{"compound": "ZnGeCl₄", "space_group": "P2₁/c", "method": "HSE", "magnetic moment per atom [μB/atom]": 0.00}
{"compound": "NaCu₃S₈", "space_group": "R-3", "method": "r2SCAN, from the optical spectrum", "free-carrier plasma frequency ωp [eV]": 3.07}
{"compound": "Te8S", "space_group": "C2", "system": "(100) surface", "method": "r2SCAN+rVV10", "surface energy γ [J/m2]": 0.23}
{"compound": "BiTiWO₆", "space_group": "R3", "method": "r²SCAN", "energy width ΔE of the transparent range above the lowest plasmon resonance [eV]": 1.85, "energy width of the hyperbolic regime [eV]": 0.00, "C* value in CIELAB colour space": 16, "CIE 1976 lightness (L*)": 40, "redness (a*)": -5, "yellowness (b*)": -15}